Simulation summary

crystal  space group  system  theory  remark  result
rhombohedral Mn₃Ge  R3̄m  -  SOGGA11  -  volume per atom 12.9 Å3/atom
Cs₂Ga₂As₂O  -  (110)-oriented film, ~8 Å thick, indexed on the ordered crystal's axes, outermost Cs replaced by K  HSE06 hybrid DFT  -  ionization potential (IP) 3.82 eV
MoPtPdNi  P4mm  -  r2SCAN+rVV10  -  E_form -0.13 eV per atom
VPd2Cu  P4/mmm  (110) surface, 7.7 Å film  SevenNet-0 (machine-learned potential)  -  surface formation energy 1.53 J/m2
rhombohedral MgLa₂MnO₆ (112̄0)  R3̄  11.0-Å-thick slab  r2SCAN meta-GGA  -  electron affinity 4.13 eV
cubic TaMn (110)  Pm3̄m  12.8-Å-thick slab  optPBE-vdW  -  computed band-gap energy 0.00 eV
Cs2AgPbBr3Cl3  Fmm2  -  DFT (PBEsol)  -  average bond length from Br to its 2 closest atoms 2.778 angstrom
AlSnS2  R-3m  (11-20) surface, 6.9 Å film  HSE06 hybrid DFT  doubtful: it includes the strain energy of another functional's geometry  surface formation energy 0.29 J/m2
trigonal Sb₄AsTe₇  P3̄m1  As-site Si, 1 of 4 replaced  HISS  -  density of states within about 0.4 eV of the Fermi energy 0.294 states/eV per atom
Sc6MnAs2  -  (10-10) film, about 12 Å thick (on the ordered crystal's own axes)  DFT (PBEsol)  -  work function φ 3.05 eV
AgSe2O5  P-1  -  AK13  -  computed largest energy gap near the Fermi level 1.977 eV; computed energy gap between occupied and unoccupied states 0.000 eV
monoclinic SrTi₂O₅  C2  neutral vacancy on the Ti sublattice (site 1 of 3), 48-site supercell  r2SCAN+D3(BJ)  -  total spin moment m_s of the cell 2 Bohr magnetons; maximum spin magnetic moment on a single atom 0.633 Bohr magnetons
orthorhombic Mg₈Au₃Bi₂ (010)  Cmmm  14.6-Å-thick slab  WC  -  density of states within about 0.2 eV of the Fermi energy 0.357 states/eV per atom
Mg5CdSe6  C2/m  -  DFT (PBEsol)  doubtful: a label or description may not fit the structure that was computed  formation energy referenced to the P3121 phases of CdSe and MgSe 10.93 meV atom⁻¹
orthorhombic BaCaZnTe₃  Cmcm  neutral vacancy on the Zn sublattice, 36-site supercell  DFT (PBEsol)  doubtful: the moment doesn't fit the electron count, so bands are partly filled on this k-mesh  total spin moment m_s of the cell 0.704 Bohr magnetons; maximum spin magnetic moment on a single atom 0.118 Bohr magnetons
monoclinic Y₅AgSe₃S  Cm  -  PET-MAD-S 1.6 (machine-learned potential)  -  E_form -1.71 eV per atom
monoclinic InGa₂Al₃P₆  C2  -  DFT-LDA  -  hole conductivity effective mass (directional harmonic mean) 0.257 m_e
monoclinic PtInF₆  C2/m  two-dimensional (2D) nanosheet, 2-layer-thick film  HSE06+D3(BJ)  doubtful: the average over energy may be far from the value at the Fermi level itself, and can even change the other way  density of states within about 0.2 eV of the Fermi energy 0.541 states/eV per atom
L10 CoPt  P4/mmm  Au substituting for Co, 1 in 16  r2SCAN+rVV10  -  total spin moment m_s of the cell 37.19 Bohr magnetons; maximum spin magnetic moment on a single atom 2.216 Bohr magnetons
LiCaAs  -  (001)-oriented film, approx. thickness 8 Å, Ba instead of the outermost Ca  PBEsol+D3  -  electron affinity 1.42 eV
tetragonal SrLa₂Ag (110)  P4mm  10.6-Å-thick slab  r2SCAN meta-GGA  -  surface formation energy 0.61 J/m2
monoclinic FrAg₂CuTe₂  C2/m  -  DFT (PBEsol)  -  volume per atom 36.7 Å3/atom
SrIrCuO5  C2/c  (110) surface, 10.1 Å film  DFT (PBEsol)  doubtful  surface formation energy 0.55 J/m2
orthorhombic KLa₂MnO₅  Immm  -  r2SCAN+rVV10  -  net magnetic moment μ 0.44 μB per atom